Computed values

formula & space group & system & method & electron affinity [eV] \\
\hline
CsHg5Cl11 & C2/m & (110) surface, ending in Cl over HgCl, from the bulk band edges & r2SCAN+rVV10 & 4.5 \\
tetragonal MgBeSi2P4 & I-4 & (100) surface plane, 2 P termination above MgBeSi2, from the bulk band edges & HSE06 & 3.9 \\
triclinic Zr2MoO6 & P-1 & (201) surface plane, Zr2MoO6 termination above Zr2MoO6, from the bulk band edges & r2SCAN+U & 2.7 \\
orthorhombic distrontium silicide & - & (100) surface plane, Sr termination above Sr and 2 Si, from the bulk band edges & HSE06 & 1.5 \\
BaZrSiO5 & C2/c & (130) surface, ending in 2 O over O, from the bulk band edges & r2SCAN & 1.9 \\
Ba3SiO5 & I4/mcm & (112) surface, ending in half a plane of Ba over O, from the bulk band edges & r2SCAN & -1.6 \\
CaV2O4 & P21/c & (010) surface, ending in O over O and Ca, from the bulk band edges & HSE06 & 2.5 \\
CuWO3F2 & P21/m & (001) surface, ending in half a plane of Cu over 2 F, from the bulk band edges & HSE06 & 5.1 \\
orthorhombic BiMg2VO6 & Cmcm & (110) surface plane, MgO termination above 2 O, from the bulk band edges & HSE06 & 2.5 \\
Sr2ScAlSe5 & Cmc21 & (100) surface, ending in Sr2ScAlSe5 over Sr2ScAlSe5, from the bulk band edges & r2SCAN+rVV10 & 3.4 \\
cubic La3Au3Sb4 & I-43d & (100) surface plane, a half layer of La2Au2 termination above 2 Sb, from the bulk band edges & r2SCAN+rVV10 & 3.5 \\
trigonal YAl3Cl12 & P3_112 & (10-12) surface plane, Cl termination above 2 Cl, from the bulk band edges & r2SCAN+rVV10 & 3.9 \\